DFT results

AlCrF6 (R-3), (10-14) surface, ending in 2 F over AlCrF2 / r2SCAN+U / surface energy σ 1.16 J/m^2
Ni4Mn (I4/m), (101) surface plane, outermost layer half a plane of Mn, subsurface Ni / r2SCAN / surface energy σ 2.42 J/m^2
LiNbO3-type MgTiO3 (R3c), (11-20) surface, ending in O over O and O / r2SCAN / surface energy σ 1.55 J/m^2
In3Rh4Sc (I4/mmm), (100) surface plane, outermost layer In3Rh4Sc, subsurface In3Rh4Sc / r2SCAN / surface energy σ 1.42 J/m^2
monoclinic NaSbS2, (001) surface plane, outermost layer NaSbS2, subsurface NaSbS2 / r2SCAN / surface energy σ 0.23 J/m^2
TiNb5C4 (C2/m), (20-1) surface, ending in 1.5 Nb (out of 2 Nb) over 2 C / r2SCAN / surface energy σ 3.15 J/m^2
Zr4GaN2 (Cmcm), (100) surface, ending in Zr4GaN2 over Zr4GaN2 / r2SCAN / surface energy σ 2.13 J/m^2
V4SiSe4S4 (F-43m), (110) surface plane, outermost layer half a plane of Se2S2, subsurface V, V2SiSe2S2, V and Se2S2 / r2SCAN / surface energy σ 0.52 J/m^2
NH4BPO4F (P213), (110) surface, ending in H over H, half a plane of N2O2, 3 H and NH2BPO2F / r2SCAN / surface energy σ 0.54 J/m^2
Cr2SiO4 (Fddd), (001) surface plane, outermost layer 2 O, subsurface Cr2Si / r2SCAN+U / surface energy σ 1.06 J/m^2
GaHo3S6 (Cmc2_1), (110) surface plane, outermost layer S, subsurface Ho, S and S / r2SCAN / surface energy σ 0.65 J/m^2
HfCuTlS3 (Cmcm), (011) surface plane, outermost layer Cu, subsurface S / r2SCAN / surface energy σ 0.42 J/m^2